First-principles data

When interstitial B in 2H-WSe2 (P63/mmc) is calculated with HSE (remark: a lower state may be missing; this method missed its lab check), the highest stable charge is 1 e and the lowest stable charge is -1 e. We ran rev-vdW-DF2 on an adlayer of dmbd on Ru(0001) (1.02 nm² cell, dmbd: 2,3-dimethylbutadiene) (remark: not checked against measurements) and found that its mean adsorption energy per adsorbate (negative if bound) (1.0 per nm²) is -2.54 eV, its mean adsorption energy per adsorbate (negative if bound) (2.0 per nm²) is -2.29 eV and its mean adsorption energy per adsorbate (negative if bound) (2.9 per nm²) is -1.94 eV. When a defect pair of a S atom occupying an O lattice site and a Be atom occupying a Ga lattice site in beta-Ga2O3 (C2/m) (charge +3, at a 6-fold site of Ga and a 4-fold site of O, C1 but nearly Cs symmetry, local vibrational mode: the highest of 3) is calculated with HSE06 at r²SCAN's lattice (remark: its lab check passed, but had no case like this; the structure may be metastable in r2SCAN), the harmonic wavenumber is 959 cm-1. We ran r²SCAN+rVV10 on a surface O atom (bonded to Ir, and to Ta of the adsorbate; 0.8 Å above the adsorbate-free surface's top heavy atom) beside reacted TaCl5 (split into Cl4Ta (on Ir and O) and Cl (on Ir)) on Ir(111), with a quarter layer of O in fcc hollows (2×2) (coverage 0.98 per nm²) (remark: other products may be lower) and found that its bond length O-Ir is 2.06 Å and its bond length O-Ta (to the adsorbate) is 1.80 Å. We ran DD-r²SCAN on a Co interstitial in zinc-blende SiGe (ordered compound, not a random alloy, M_tot(q = +1) = 2 μB, M_tot(q = 0) = 3 μB) (remark: such values missed their lab check) and found that its emission width at 0 K (electron capture at charge +1) is 0.05 eV and its emission width at 0 K (hole capture at charge 0) is 0.05 eV. We ran r²SCAN+rVV10 on one Zn atom on free-standing graphene with a single C vacancy (remark: this method missed its lab check) and found that its binding energy (at its deepest site, against the free atom, positive if bound) is 1.60 eV, its energy relative to the free atom (at the transition state for passing through) is 0.03 eV, its energy relative to bulk Zn (at its deepest site) is 0.08 eV, its energy relative to bulk Zn (at the transition state for passing through) is 1.71 eV, its energy relative to an adatom on the pristine sheet (at its deepest site) is -1.46 eV and its energy relative to an adatom on the pristine sheet (at the transition state for passing through) is 0.17 eV. We ran r²SCAN on a Zn atom (neighbours O at 1.91, 1.91, 1.93 and 2.09 Å; nearest metal Zn at 2.87 Å; 2.53 Å from the defect) at interstitial H (charge 0; as H on metal; nearest metals Zn at 1.8 Å, In at 2.4 Å, Zn at 2.5 Å, In at 2.9 Å and Ga at 3.2 Å) in low-density amorphous InGaZnO4 (5.53 g/cm³) (remark: a learned potential made the glass; this form is never the stable one in HSE06) and found that its net s spin on the atom (in its PAW sphere) is -0.002 electrons, its net p spin on the atom (in its PAW sphere) is -0.002 electrons and its net d spin on the atom (in its PAW sphere) is 0.002 electrons. When CHCHCHCHC adsorbed on Si-terminated ZrSi2(021) (axes c < a < b) is calculated with rev-vdW-DF2, the shortest bond from adsorbate C to surface Si is 1.86 Å, the shortest bond from adsorbate C to surface Zr is 2.47 Å, the shortest bond from adsorbate H to surface Zr is 2.23 Å, the longest C-C bond length within the adsorbate is 1.45 Å and the longest C-H bond length within the adsorbate is 1.12 Å. We ran r²SCAN+rVV10 on the reaction GeH4(g) → GeH3* + H* (dissociative adsorption) at the two atoms of one dimer (bare Si and bare Si) on clean Si(001)-(2×1) surface, ε_xx = ε_yy = +1.5% (periodic surface cell, 2.44 nm²) and found that its length of the new Ge-Si bond in the product is 2.39 Å and its length of the new H-Si bond in the product is 1.49 Å. We ran r²SCAN on H interstitial in an amorphous Ga-Zn mixed oxide (Ga:Zn = 2:1 by moles of metal) (168-atom supercell, sample 6) (remark: a learned potential made the glass; not checked against measurements; the RPA puts such levels lower in energy) and found that its transition level below conduction band (+1/-1, between each charge's most stable site, counting only the hydride at -1) is -0.59 eV and its transition level below conduction band (+1/-1, between each charge's most stable site) is -0.36 eV. When one Kr atom in amorphous Al2O3 (at one cell's bottleneck, centred 1.73 Å from the nearest atom of the undisturbed glass, closest contact Kr to O 2.57 Å) is calculated with transition-state theory on r²SCAN+rVV10 (remark: not checked against measurements; a learned potential made the glass; bonds of the glass change; the gas only turns or shifts at the saddle; one of the path's saddles is unconfirmed, so the barrier may be too low; a lower path may be missing; uncertain by an order of magnitude or more; a real film may be far more permeable), the log10 of the permeability in mol/(m s Pa) (that cell's, dilute gas, 25 °C) is -133.3, the log10 of the permeability in mol/(m s Pa) (that cell's, dilute gas, 200 °C) is -89.4 and the log10 of the permeability in mol/(m s Pa) (that cell's, dilute gas, 400 °C) is -67.1. We ran GGA-PBEsol on B1 MgO with 4 substitutional Be on the Mg sublattice per 16-formula-unit supercell (stress-free, lowest-energy arrangement identified) (remark: not checked against measurements) and found that its energy relative to 0.75 rock-salt MgO + 0.25 wurtzite BeO is 242.5 meV per formula unit.